Computed values

When the etch step (*O)SiF3 + HF(g) + NH3(g) → *OH + NH3(g) + SiF4(g) (HF breaking the last Si-O back bond, with NH3 as the proton's relay; once the site has reacted with 2 HF) on hydroxylated α-quartz SiO2(10-10) with 7.6 vicinal silanols nm⁻² (lateral cell size: 1.31 nm²) is calculated with HSE06-D3(BJ)//r²SCAN+rVV10 with a ωB97M-V cluster correction (remark: r2SCAN+rVV10 missed its lab check on barriers; a higher saddle may lie on the way), the transition-state energy relative to the separated reactants is -0.18 eV and the reverse barrier height measured from the adsorbed product state is 0.86 eV.
When the As_N–F_i center in GaN (charge 0, spin 1/2, about Cs symmetry, nucleus: Ga with 3 N at 1.93 to 1.95 Å, 1 F at 2.15 Å and 1 As at 2.40 Å, 2.4 Å from the atom with the most spin) is calculated with r²SCAN on HSE06 geometries (remark: this charge is never the stable one; the isotropic part lacks core polarization; in a test radical the isotropic part was over 25% off the all-electron value), the Fermi contact term for ⁶⁹Ga is 25.9 MHz and the anisotropic part (A∥ − a_iso)/2 of the ⁶⁹Ga hyperfine interaction is 21.1 MHz.
When the transition state for diffusion of O into the Ni-terminated δ-Ni2Si(100) surface (axes b < a < c, the most weakly bound atom of an adsorbed layer of 9.6 O atoms/nm² (5 per cell), with the others left on the surface, between its most stable site on the surface and that up to 2.15 Å deep) is calculated with rev-vdW-DF2 (remark: magnetic, but relaxed without spin; the highest saddle may be that of a move along the surface; the saddle leads to a state with another adatom moved), the lower of the two O vibrational frequencies perpendicular to the path (host atoms fixed) is 328 1/cm and the higher of the two O vibrational frequencies perpendicular to the path (host atoms fixed) is 615 1/cm.
When Cl diffusion along the coincidence interface of Rh(111) with TiN(001) (near-coincidence 16:11 cell, rotated through 4.3°, TiN layer under 2.4% and -0.8% in-plane strain) is calculated with DFT-r2SCAN (remark: this method missed its lab check; an idealized interface), the segregation energy, E_seg, with respect to the most stable bulk site in Rh (negative for attraction) is -1.68 eV.
When gaseous NbOCl (name: chlorooxoniobium) is calculated with binary-encounter-Bethe (BEB) theory on G0W0 levels//ωB97X-D3(BJ) (remark: not checked against measurements), the total electron-impact ionization cross section at the peak is 10.6 Å² and the energy of the electron-impact ionisation cross-section maximum is 72 eV.
We ran ωB97M-V//ωB97X-D3(BJ) on the protonolysis reaction BCl3(g) + PH3(g) → BCl2PH2(g) + HCl(g) (remark: this method missed its lab check on activation energies) and found that its enthalpy barrier at 298 K with respect to the free reactants on the singlet potential energy surface is 137.8 kJ/mol.
We ran transition-state theory with Eckart tunneling on r²SCAN-D4//ωB97X-D3(BJ) on the protonolysis reaction MoCl5(g) + HBr(g) → MoBrCl4(g) + HCl(g) (remark: the same calculation in ωB97M-V missed its lab check on rates) and found that its log10 rate constant (cm3 molecule-1 s-1, 100 °C, high-P limit) is -14.7, its log10 rate constant (cm3 molecule-1 s-1, 200 °C, high-P limit) is -14.5, its log10 rate constant (cm3 molecule-1 s-1, 300 °C, high-P limit) is -14.3 and its log10 rate constant (cm3 molecule-1 s-1, 400 °C, high-P limit) is -14.1.
We ran DFT (LDA) on a (111)-stacked superlattice of perovskite-structured SrZrO3 and BaZrO3 (1 and 1 cation planes in turn, stress-free, space group Pmn21, pseudocubic axes a ≤ b ≤ c) (remark: not checked against measurements; the cell is polar, so this may be a frozen ferroelectric's response) and found that its ionic polarisation using formal charges is 3.0 μC cm⁻².